Computed values

- gaseous GeH2(OH)2: ωB97X-D3(BJ) dipole moment 0.04 D
- In vacancy with 2 added H atoms near the amorphous HfO2/amorphous In2O3 interface, d_int = 0.8 Å (in a-In2O3, from interface #1): TASK (remark: one site in one model; a metastable level in HSE06; the glass itself may hold the carrier; the same calculation in HSE06 missed its lab check) transition level above valence band of amorphous In2O3 (0/-1) 0.15 eV
- lone platinum adatom on monolayer MoSe2: transition-state theory on PBEsol with r²SCAN+rVV10's prefactor (remark: the same calculation in r2SCAN+rVV10 missed its lab check on barriers) rate per path of hopping in the easiest direction (25 °C) 8.7 s⁻¹, rate per path of hopping in the easiest direction (100 °C) 2000 s⁻¹, rate per path of hopping in the easiest direction (250 °C) 980000 s⁻¹, rate per path of hopping in the easiest direction (400 °C) 3e+07 s⁻¹
- zircon-type hafnium(IV) silicate, Co-for-Hf substitution, spin state with total moment 6 μB for defect charge +1 and 5 μB for defect charge 0: DFT (r2SCAN) (remark: the same atoms are lower as another defect; the spin is unsure; one charge would lose its carrier to a band; depends on the cell's size; this method missed its lab check) transition level above valence band (+1/0) -0.14 eV, transition level below conduction band (+1/0) 6.13 eV
- otherwise H-covered 3C-SiC(001)-2×1, reaction CH3* → CH2* + H* (decomposition of an adsorbed fragment; the group's H moves to a surface Si atom that is bonded to its site) at the two atoms of one dimer (Si-CH3 and bare Si), 1.52 nm² cell: transition-state theory on HSE06-D3(BJ)//r²SCAN+rVV10 (remark: r2SCAN+rVV10 missed its lab check on barriers) log10 of the rate constant of crossing the barrier in s⁻¹ (1100 °C) 5.5, log10 of the rate constant of crossing the barrier in s⁻¹ (1350 °C) 6.8, log10 of the rate constant of crossing the barrier in s⁻¹ (1600 °C) 7.7
- SiO2(101) surface in the α-cristobalite phase with a silanol number of 4.9 OH/nm² (single silanols), etch step (*O)3SiF + H2O(g) → (*O)2SiF(OH) + *OH (H2O breaking the Si-O back bond; biaxially strained by +4%), simulation box with 1.76 nm² in-plane area: r²SCAN+rVV10 (remark: the reference surface relaxed to a lower form) length of the new Si-O bond in the product 1.63 Å, length of the new O-H bond in the product 0.96 Å
- clean Rh(111) surface, band of the skeletal bend at CH bonded to two C and Rh (mixed with the skeletal bend at Rh bonded to two C and 9 Rh; the highest in wavenumber of 3 such; one mode per cell) at the reacting site before the step C5H5* + H* → CpH (earlier: CpH dissociates at a bond to H), computational cell 1.0 nm² in area: r²SCAN+rVV10 (remark: such values missed their lab check in r2SCAN+rVV10) harmonic wavenumber 774 cm-1, harmonic wavenumber with D in place of H 722 cm-1
- hydroxylated (-111) face of monoclinic-phase HfO2 with singly coordinated OH at 2.3 nm⁻² and bridging OH at 2.3 nm⁻², band of the O-H stretch of hydrogen-bonded OH bonded to two Hf (the higher in wavenumber of 2 such; one mode per cell) at the reacting site before the step O-H* + O-MoO2Cl* → (O)2MoO2* + HCl (earlier: MoO2Cl2 binds at O-H and loses Cl as HCl), computational cell 1.3 nm² in area: rev-vdW-DF2 (remark: other bonds also changed, which the equation doesn't show) mean length of the stretching bonds 0.981 Å
- Zr on W's site in amorphous W36Si14N50, mean over sites: DFT (r2SCAN) (remark: not checked against measurements; a learned potential made the glass) substitution energy (against bulk Zr and bulk W) -2.45 eV
- the reaction H2* → 2 H* on Al/Rh-terminated RhAl(110) precovered with 3.0 N(CH3)2 per nm², 1.01 nm² cell: r²SCAN+rVV10//rev-vdW-DF2 (remark: the same calculation in rev-vdW-DF2 missed its lab check on clean surfaces' barriers; it may split as it lands; the top lies below the separated reactants or products) activation barrier from the adsorbed reactant -0.01 eV
- amorphous gallium-zinc oxide (1:1 Ga:Zn), O atom (bonded to 1 Ga and 2 Zn; 3.91 Å from the defect) at an O vacancy (charge +2; the missing O was bonded to 1 Ga and 3 Zn; nearest metals Ga at 2.1 Å, Zn at 2.7 Å, Zn at 2.8 Å, Zn at 2.9 Å and Ga at 3.2 Å): DFT (r2SCAN) (remark: such values missed their lab check; a learned potential made the glass; includes a lasting rearrangement of the glass) quadrupole coupling C_Q of ¹⁷O 4.31 MHz, field-gradient asymmetry η 0.79
- out-diffusion of Cl at the hexagonal MoSi2(10-11) surface terminated by Si, θ_Cl = 1.4 nm⁻², IS: lowest subsurface minimum at depth ≤ 2.15 Å, FS: lowest on-surface minimum: BEEF-vdW on rescaled rev-vdW-DF2 geometries (remark: not checked against measurements; metastable, as a structure with a displaced host atom lies over 1 eV lower; a lower route may have been missed; the saddle leads to a state with a displaced host atom; not the effective barrier, as the route passes a lower minimum that would trap the atom) energy of the saddle point relative to the starting site (without zero-point energy) 0.23 eV
- pentatitanium trisilicide (Ti5Si3) [P63/mcm, no. 193], carbon trapped by the silicon vacancy, 6-fold Ti-coordinated C, relative to the defect-free host, chemical potentials of diamond and pure Si: DFT (r2SCAN) (remark: not checked against measurements) solution energy (without zero-point energy) 1.79 eV
- an N vacancy near the interface of Si3N4 on the polar faces of Al0.25Ga0.75N, 1.4 Å into the Al0.25Ga0.75N from interface 1, the metal face, (0001), of Al0.25Ga0.75N against Si3N4, at a site bonded to 4 Ga: HISS (remark: one site in one model; shallow levels aren't counted) stable charge with the Fermi level at the VBM of Al0.25Ga0.75N 3 e, stable charge with the Fermi level at the CBM of Al0.25Ga0.75N -1 e
- amorphous gallium-zinc oxide (1:2 Ga:Zn), Zn atom (bonded to 5 O; to 4 O without the defect; 3.74 Å from the defect) at interstitial H (charge -1; as a hydroxyl; nearest metals Ga at 2.3 Å, Zn at 2.4 Å, Zn at 2.6 Å, Zn at 2.7 Å and Zn at 3.0 Å): DFT (r2SCAN) (remark: such values missed their lab check; a learned potential made the glass; metals trap two of the electrons, and in HSE06 such forms are almost never as stable as charge +1; includes a lasting rearrangement of the glass) quadrupole coupling C_Q of ⁶⁷Zn 13.8 MHz, field-gradient asymmetry η 0.73
- interstitial O in amorphous In-Ga-Zn oxide (In:Ga:Zn = 3:1:2): HSE06 (relaxed in HSE06) (remark: a learned potential made the glass; not checked against measurements; it may sooner change its charge at some sites; a lower hop is often missed; the sites that gave a value needn't be typical) standard deviation over sites of the lowest single-hop barrier (charge -2, the spare oxide ion moves on) 0.37 eV
- the reaction SiH3CH3* → CH3* + SiH3* on Ni/Si-terminated NiSi(111) precovered with 1.9 acac per nm², 1.54 nm² cell, acac: acetylacetonate: r²SCAN+rVV10//rev-vdW-DF2 (remark: not checked against measurements) reaction energy (each species adsorbed separately) -1.10 eV
- clean Cu(111) surface, Ru atom (bonded to 5 C, and to 2 Cu of the surface) of intact adsorbed tricarbonyl(1,3-cyclohexadiene)ruthenium, adsorbate coverage of 1.14 per nm²: r²SCAN ΔSCF on r²SCAN+rVV10 geometries (remark: not checked against measurements; partly dissociated, with a bond stretched by over 18%; at best metastable, as a reacted form is lower; less sure for a transition metal in a compound) core-level Ru 3d5/2 binding-energy shift (relative to Ru bonded to 7 C in gaseous Ru(chd)(CO)3, after adding the adsorbate-free surface's work function) -2.23 eV, initial-state part of the Ru 3d5/2 shift (relative to Ru bonded to 7 C in gaseous Ru(chd)(CO)3, after adding the adsorbate-free surface's work function) 0.22 eV, final-state (screening) part of the Ru 3d5/2 shift (relative to Ru bonded to 7 C in gaseous Ru(chd)(CO)3, after adding the adsorbate-free surface's work function) -2.45 eV
- chlorine-terminated Si(110) surface, reaction SiH3(g) + Cl* → SiH3Cl(g) (abstraction by a radical) at a surface Si atom, slab model with a 1.25 nm² lateral cell: RPBE//r²SCAN+rVV10 (remark: r2SCAN+rVV10 missed its lab check on barriers; a barrierless path may exist; includes the strain of a crowded layer) reverse barrier (largest rise from a minimum to a saddle) 1.45 eV
- magnesium monoxide (MgO), N-for-O substitution adjacent to a Ga-for-Mg substitution, charge: -1 e, electron spin: 1/2, point group: ~C4v: PBEsol on HSE06 geometries (remark: this charge is never the stable one) net spin on all the Ga atoms 0.31 electrons, net spin on all the Mg atoms 0.18 electrons, net spin on all the N atoms 0.06 electrons, net spin on all the O atoms 0.44 electrons
- amorphous In-Zn oxide (In:Zn = 1:1), O atom (neighbours Zn at 2.02 Å (which has 5 O), In at 2.17 Å (5 O), In at 2.18 Å (5 O), Zn at 2.29 Å (4 O); 2.66 Å from the defect) at an O vacancy (charge 0; the missing O was bonded to 2 In and 2 Zn; nearest metals In at 1.7 Å, In at 2.0 Å, Zn at 2.1 Å, Zn at 2.5 Å and In at 3.6 Å), 1 eV broadening, energy scale calibrated to ZnO's measured peak: LAK with a full core hole on r²SCAN geometries (remark: not checked against measurements; a learned potential made the glass) peak cross-section of the O K-edge absorption (1st of 2 peaks) 0.96 Mb, peak cross-section of the O K-edge absorption (2nd of 2 peaks) 0.75 Mb
- CH3CH2I(ads) on F-precovered Ir(111) with an F areal density of 11.6 × 10^14 cm⁻², slab area 1.03 × 10⁻¹⁴ cm² per cell: rev-vdW-DF2 (remark: this method missed its lab check on clean surfaces) adsorption energy (negative if bound) -2.38 eV, change in adsorption energy from the clean surface (positive if weaker) -1.21 eV
- alpha-Al2O3 [R-3c], Mn on Al's site, charge +1, spin 3/2, about C3 symmetry, nucleus: O with 1 Mn at 1.87 Å and 3 Al at 1.88 to 2.02 Å, 1.87 Å from the atom with the most spin, mean of 3 alike: PBEsol on HSE06 geometries isotropic ¹⁷O hyperfine coupling a 0.06 MHz, axial ¹⁷O hyperfine coupling b (A∥ = a + 2b) 3.39 MHz, quadrupole coupling eQVzz/h of ¹⁷O -3.50 MHz, net spin on the atom (in its Voronoi cell) 0.063 electrons
- clean Ru(0001) surface, band of the W-C stretch of C bonded to O and W (2 modes per cell) at the reacting site before the step W(CO)5* → W(CO)4* + CO* (earlier: W(CO)6 dissociates at its bond to CO), computational cell 1.0 nm² in area: rev-vdW-DF2 (remark: such values missed their lab check in r2SCAN+rVV10) harmonic wavenumber (intensity-weighted mean) 391 cm-1